Computed values

Sr(C6H5O7)(OH)(H2O)4²⁻ ion in water solution, square antiprismatic, singlet, ligand bound by 1 alcohol OH and 2 carboxyl O, protonated at coordinated alcohol O; ligand, in any protonation state: citrate by B3LYP-D4/C-PCM with 12 explicit outer waters -> avg. d(Sr–O_carboxyl) 2.592 Å, average bond distance between Sr and the ligand's alcohol OH group 2.615 Å, average Sr–O(hydroxide) bond length 2.524 Å, d_avg(Sr–OH₂) 2.700 Å, count of donated hydrogen bonds to outer-sphere water 6, H-bond count with outer waters (solute as acceptor) 9